Simulation summary

1. tetragonal calcium gold copper germanide (CaAuCuGe$_{2}$) (#119), (100) face, 8.5 Å film: r²SCAN+SOC (remark: doubtful: it includes the strain energy of another functional's geometry) surface energy 0.97 J/m2